| Formula | Space group | System | Functional | r2SCAN E<sub>ads</sub>(N<sub>2</sub>, molecular) [eV] |
|---|---|---|---|---|
| Nd2Zn15Ge2 | R-3m | (0001) surface | DFT (r2SCAN) | -0.39 |
| hexagonal Ti<sub>2</sub>InN(10-10) surface | P6<sub>3</sub>/mmc, No. 194 | - | DFT (r2SCAN) | -0.76 |
| tetragonal ScCu<sub>2</sub>Si<sub>2</sub>(103) surface | I4/mmm, No. 139 | - | DFT (r2SCAN) | -0.37 |
| orthorhombic LaCoIn<sub>4</sub>(112) surface | Cmcm, No. 63 | - | DFT (r2SCAN) | -1.19 |
| MgTi4N5 | I4/m | (001) surface | DFT (r2SCAN) | -0.23 |
| β-MoB(111) surface | - | - | DFT (r2SCAN) | -0.67 |
| xifengite (Fe<sub>5</sub>Si<sub>3</sub>) | - | (0001)-oriented surface | DFT (r2SCAN) | -0.84 |
| orthorhombic Ca<sub>5</sub>Ir(010) surface | Pnma, No. 62 | - | DFT (r2SCAN) | -2.27 |